Simulation summary

We ran LDA on HfIrSi in P-62m and found that its average DOS within approximately ±0.2 eV of the Fermi level is 0.469 states/eV per atom.

When GaAlNAs in #25 ([100] axis strained uniaxially by +1.5%) is calculated with LDA (remark: doubtful), the average DOS within approximately ±0.2 eV of the Fermi level is 0.153 states/eV per atom.

We ran vdW-DF-cx on CuSnO₂ in #99 and found that its average DOS within approximately ±0.2 eV of the Fermi level is 0.469 states/eV per atom and its ⟨vF⟩ is 3.162 10⁵ m/s.

We ran PBE on PbPd₃S₄ in #47 and found that its average DOS within approximately ±0.2 eV of the Fermi level is 0.431 states/eV per atom.

We ran PBEsol on Ge₃C in #156 (biaxially strained by +2.4% in the (101̄0) plane) and found that its average DOS within approximately ±0.2 eV of the Fermi level is 0.188 states/eV per atom, its strain energy is 11.98 meV per atom and its average in-plane normal stress (+ tensile, − compressive) is 4.533 GPa.

When ZrSi₃C₄ in #160 is calculated with GFN1-xTB (tight binding), the average DOS within approximately ±0.2 eV of the Fermi level is 0.447 states/eV per atom.

We ran PBEsol on Ru₃NiSi₄ in #6 (keeping the Pt₃NiSi₄ lattice) and found that its average DOS within approximately ±0.2 eV of the Fermi level is 0.715 states/eV per atom.

We ran LDA on Ga₄AsN₃ in #8 and found that its average DOS within approximately ±0.2 eV of the Fermi level is 0.074 states/eV per atom.

When fcc platinum is calculated with MS2, the average DOS within approximately ±0.2 eV of the Fermi level is 1.714 states/eV per atom and the ⟨vF⟩ is 4.413 10⁵ m/s.

When ReMn3Zn4 in P4/mmm is calculated with PBE, the average DOS within approximately ±0.2 eV of the Fermi level is 0.538 states/eV per atom, the spin polarization near the Fermi level is -23.31 % and the largest single-site spin moment (m_max) is 3.087 μB.

We ran PBE on Mn₆TaPtN₂ in #123 (remark: doubtful) and found that its average DOS within approximately ±0.2 eV of the Fermi level is 0.732 states/eV per atom, its spin polarization near the Fermi level is 6.93 % and its largest single-site spin moment (m_max) is 3.328 μB.

When Nb3Ta3PtAl in R3 (on the lattice of Nb3Mo3PtAl) is calculated with PW91, the average DOS within approximately ±0.2 eV of the Fermi level is 1.294 states/eV per atom.